Relaxed structures from a DFT study of these cases:
- an O vacancy with added N near the interface of amorphous ZrO2 on amorphous SiO2
- an O vacancy near the interface of amorphous ZrO2 on amorphous SiO2

They can include metastable forms and reference structures, such as a clean host or a free molecule. Learned potentials proposed many of the starting structures, and made any amorphous part.

A periodic cell (NO149Si35Zr40, charge +4, net moment 1 μB), relaxed in HSE06:
225
Lattice="11 0 0 0 11 0 0 0 24.5741" pbc="T T T"
Zr 3.192 10.84 0.116
Si 7.874 2.367 0.202
O 6.93 3.7 0.178
O 0.591 8.761 0.337
O 1.126 3.266 0.496
Zr 4.283 7.689 0.773
O 6.935 1.254 0.985
O 9.243 2.798 0.99
Zr 10.603 4.694 1.048
O 1.539 0.325 1.203
O 6.2 8.059 1.188
Zr 10.72 10.399 1.157
O 8.732 5.849 1.317
O 8.941 8.753 1.323
Zr 7.188 10.081 1.431
O 3.926 0.918 1.777
O 3.228 9.242 1.905
O 9.01 0.172 1.969
Zr 2.207 2.167 1.993
O 0.669 5.937 2.211
O 3.475 6.751 2.422
O 4.192 3.423 2.46
Zr 5.648 1.998 2.589
O 0.215 9.198 2.846
O 0.202 1.649 2.944
O 7.375 3.058 2.937
O 5.761 10.814 2.885
Zr 9.257 1.947 3.035
Zr 7.899 5.021 2.975
O 9.824 4.199 3.13
Zr 1.71 7.777 3.125
Zr 9.364 8.411 3.335
O 7.548 9.261 3.304
O 1.661 3.602 3.397
Zr 3.68 10.5 3.438
O 6.003 5.573 3.516
Zr 4.018 5.149 3.583
O 2.577 1.101 3.866
Zr 0.433 5.103 4.204
O 8.351 6.725 4.155
O 10.983 7.223 4.321
O 8.244 0.697 4.397
O 2.69 8.841 4.532
O 5.504 1.689 4.587
O 2.252 6.048 4.603
Zr 6.67 10.279 4.798
Zr 1.143 2.118 4.908
O 9.974 2.471 5.229
O 4.654 10.243 5.189
O 3.899 3.956 5.305
O 9.361 9.149 5.296
O 7.576 4.489 5.397
O 4.601 6.368 5.511
Zr 6.662 6.367 5.475
O 6.237 8.328 5.456
O 0.264 0.313 5.564
O 10.204 5.379 5.819
O 1.256 3.931 5.895
Zr 9.229 0.565 6.135
Zr 9.934 7.396 6.12
Zr 4.21 8.408 6.087
Zr 4.554 2.278 6.188
O 2.501 1.648 6.494
Zr 9.048 3.839 6.461
Zr 2.794 5.205 6.548
O 7.342 10.858 6.688
O 8.217 6.757 7.01
Zr 0.941 10.167 6.985
O 0.491 8.152 7.176
O 8.553 2.032 7.426
O 2.79 9.525 7.436
O 5.983 2.985 7.519
O 3.393 6.967 7.525
O 4.784 0.735 7.577
O 5.18 8.88 7.836
O 10.029 10.473 7.791
O 3.529 3.789 8.007
O 1.272 5.694 8.072
Zr 6.744 1.123 8.182
O 6.058 5.859 8.275
Zr 2.185 2.2 8.416
O 9.4 4.619 8.355
O 1.258 0.337 8.623
Zr 1.908 7.626 8.702
O 0.554 3.036 8.953
Zr 8.053 6.058 8.951
Zr 4.034 10.408 8.983
Zr 5.33 4.093 9.284
Zr 5.242 7.55 9.29
Zr 0.139 4.892 9.54
O 7.374 7.912 9.52
O 6.069 10.6 9.45
O 3.466 8.557 9.737
Zr 10.522 10.824 9.737
O 8.45 0.672 9.827
O 3.386 1.338 9.785
O 0.615 9.015 9.751
O 6.207 2.265 10.003
O 7.265 4.526 10.118
O 4.291 5.931 10.114
O 9.785 6.526 10.088
O 1.334 6.523 10.477
Zr 7.507 9.683 10.475
Zr 8.123 2.676 10.634
O 9.474 9.425 10.991
O 4.16 3.696 11.058
O 9.854 3.713 11.103
O 0.037 1.097 11.182
Zr 10.802 7.848 11.172
O 5.774 8.603 11.198
O 1.482 4.144 11.252
O 4.19 10.694 11.498
Zr 3.037 5.484 11.568
Zr 4.044 1.796 11.68
Zr 0.317 2.769 12.022
Si 5.261 9.758 12.199
O 2.845 7.606 12.291
O 6.76 10.621 12.265
O 7.982 2.005 12.447
N 1.731 8.192 12.366
O 2.335 1.784 12.807
O 1.873 9.457 12.914
O 5.44 1.666 13.079
O 9.971 6.997 13.109
Si 6.908 1.048 13.175
O 7.394 7.831 13.415
O 3.621 5.537 13.45
O 5.124 9.28 13.72
Si 8.506 6.867 14.02
O 0.698 2.891 14.203
Si 1.803 1.611 14.339
O 7.908 5.412 14.363
O 1.086 0.174 14.548
Si 6.219 8.352 14.48
Si 1.639 9.633 14.541
O 7.41 0.662 14.633
Si 10.785 7.077 14.655
O 0.347 5.557 14.774
Si 4.368 5.774 14.852
O 5.469 7 14.905
O 0.704 8.347 14.889
O 9.495 3.536 15.003
O 5.053 4.336 15.145
Si 0.014 4.023 15.264
O 9.343 7.373 15.333
O 2.846 1.98 15.451
O 7.13 9.224 15.503
O 2.884 9.554 15.532
Si 8.29 4.431 15.634
Si 7.727 10.71 15.899
O 3.424 6.086 16.144
O 7.12 3.594 16.329
O 9.285 10.954 16.309
Si 5.514 3.679 16.55
O 0.601 3.845 16.712
O 9.077 5.252 16.758
O 4.935 2.201 16.861
Si 3.386 1.791 16.987
Si 3.319 9.794 17.087
O 6.979 0.15 17.242
O 4.901 9.679 17.217
O 0.339 1.315 17.281
O 3.03 0.321 17.48
Si 9.913 0.613 17.677
O 4.917 4.608 17.737
Si 4.046 5.982 17.655
Si 0.924 2.731 17.858
O 5.113 7.157 17.919
O 2.528 2.742 17.963
O 2.538 8.776 18.023
Si 6.089 10.19 18.174
Si 8.894 5.652 18.312
O 9.089 1.825 18.404
O 7.485 6.349 18.475
O 2.885 6.248 18.743
O 10.101 6.637 18.675
O 6.893 8.881 18.665
O 10.082 10.45 18.77
Si 6.365 7.377 18.909
O 0.21 3.108 19.238
O 8.848 4.317 19.183
Si 2.55 7.759 19.286
O 5.699 0.049 19.478
Si 9.609 2.947 19.476
O 1.088 7.804 19.892
Si 10.588 7.292 20.064
Si 9.625 10.16 20.301
O 5.957 7.12 20.448
O 3.623 8.278 20.396
O 9.686 8.564 20.496
O 8.123 10.68 20.575
Si 6.665 0.353 20.741
O 6.814 1.94 20.957
O 9.333 2.587 21.016
O 10.468 6.151 21.211
O 10.657 10.944 21.276
Si 4.662 7.466 21.351
Si 7.954 2.662 21.846
O 3.865 6.158 21.831
O 5.937 10.761 22.051
O 7.511 4.167 22.211
O 5.231 8.316 22.636
Si 0.271 0.398 22.686
O 0.871 1.916 22.674
O 1.004 7.535 22.68
Si 10.658 6.585 22.758
O 2.426 4.15 22.922
O 1.564 10.344 22.993
O 5.008 4.161 23.065
Si 3.718 5.134 23.078
O 9.386 7.423 23.247
Si 5.967 9.659 23.193
O 8.149 1.886 23.262
Si 6.517 4.575 23.426
Si 1.839 2.819 23.615
Si 1.467 8.757 23.587
O 10.805 5.367 23.812
O 6.68 6.117 23.784
O 10.308 0.151 23.931
O 7.405 9.378 23.885
O 3.032 8.755 24.01
O 2.994 1.827 24.192
O 3.731 6.028 24.421
O 5.156 10.203 24.515
Zr 7.984 7.391 24.568
